Calculated properties

formula, system, theory, interlayer binding energy E_b of the two sheets [J m-2]
CuI, "sheet, two layers, parallel, I over Cu", PBE+D3(BJ), 0.320
indium monoselenide, "2D form, 180°-twisted bilayer, Se-on-Se stacking", PET-MAD-S 1.6+D3(BJ) (machine-learned potential), 0.167
PbSrPI, "2D form, double layer, interlayer rotation 180°, Pb at the Sr top site", rev-vdW-DF2, 0.264
Al2SeS, "sheet, two layers, turned 180°, Se over S", PBE+D3(BJ), 0.190
carbon, "2D form, bilayer, 0° twist, C at the hollow site", r²SCAN+rVV10, 0.318
Bi2Te3, "sheet, two layers, parallel, Te over Te", RPBE+D3, 0.159
BSb, "sheet, two layers, turned 180°, Sb over a hollow", LDA+SOC, 1.312
molybdenum diselenide, "2D form, bilayer, 180° twist, Se above a hollow site", DFT-LDA, 0.166
Pt3Se4Te2, "2D form, 2L, parallel orientation, Se eclipsing Se", PBE+D3(BJ), 0.385
gallium(II) selenide, "2D form, double layer, interlayer rotation 180°, Se at the Ga top site", vdW-DF-cx, 0.280
tungsten disulphide, "2D form, double layer, interlayer rotation 180°, S at the W top site", PET-OMat-S+D3(BJ) (machine-learned potential), 0.512
ordered GaTe0.5Se0.5, "2D form, double layer, interlayer rotation 180°, Te at the Ga top site", MACE-MPA-0+D3(BJ) (machine-learned potential), 0.339
MoSSe, "sheet, two layers, parallel, Se over Mo", PBE+D3(BJ), 0.512
MoTe2, "sheet, two layers, turned 180°, Te over Te", DFT-LDA, 0.089
indium monotelluride, "2D form, double layer, interlayer rotation 180°, Te at the In top site", PBE+D3(BJ), 0.297
BiSbSTe2, "2D form, 2L, parallel, top-layer Te over bottom-layer S", r²SCAN+D3(BJ), 0.183